DFT results

Task: estimate the DFT (PBEsol) result for Ir4CoAl5 (P4/mmm).
Answer: magnetic moment 0.02 Bohr magnetons per atom

Task: estimate the DFT (r2SCAN) result for In2PAs (Pm) (+2.4% biaxial strain in the (001) plane, other dimensions held).
Answer: E<sub>strain</sub> 14.10 meV per atom and half-trace of the in-plane stress tensor (compression negative) 3.279 GPa

Task: estimate the vdW-DF-C09 result for the titanium aluminum carbide Ti<sub>5</sub>Al<sub>2</sub>C<sub>3</sub> (R-3m, no. 166).
Answer: average volume per atom 13.0 Å^3/atom

Task: estimate the DFT (PBEsol) result for the Co-Al-Cu compound Co<sub>5</sub>AlCu (I4mm, no. 107) ((001)-plane biaxial strain: +1.6%, cell clamped out of plane).
Answer: average nearest-neighbor distance 2.444 angstrom, distance from aluminum to the closest atom in its first coordination shell 2.480 angstrom and largest Al–ligand distance in the first coordination shell 2.597 angstrom